* orthorhombic YNiSi (Pnma): r2SCAN meta-GGA enthalpy of formation -0.8 eV atom⁻¹
* (11-20)-oriented rhombohedral Sr3WO6 surface (R-3): r2SCAN meta-GGA E_surf 0.9 J/m²
* rhombohedral DyBiTe3 (R3m), elements: Bi and Dy: HSE06+D3 formation energy E_f of the most favorable Bi–Dy swap defect 0.09 eV
* (101)-oriented orthorhombic YCoNi surface (Imma): r2SCAN meta-GGA E_surf 1.7 J/m²
* tetragonal Ga2SnTe (I-42d): HSE06 hybrid DFT net magnetization 0.0 Bohr magnetons per atom
* (201)-oriented monoclinic ordered CdSnSb0.5P1.5 surface (C2): r²SCAN+rVV10 E_surf 0.7 J/m²
* SrSc2S4 (Pnma), (111) surface: r2SCAN meta-GGA E_surf 0.8 J/m²
* orthorhombic Ba2SiO4 (Pnma), (010) surface: G0W0 from r²SCAN, with the vacuum from r²SCAN IP (G0W0) 6.99 eV, electron affinity from one-shot GW -0.49 eV
* (310)-oriented tetragonal FeCo4 surface (I4/m): RPBE E_ads(O) from RPBE -0.349 eV
* AgIn2AsS2 (I-4m2): r2SCAN meta-GGA shear elastic modulus 19 GPa, modulus of elasticity in tension 51 GPa
* cubic CaB12 (Fm-3m): r2SCAN meta-GGA net magnetization 0.0 Bohr magnetons per atom
* (11-2)-oriented monoclinic ordered TiGe0.5Si0.5 surface (P21/m): r2SCAN meta-GGA E_surf 1.6 J/m²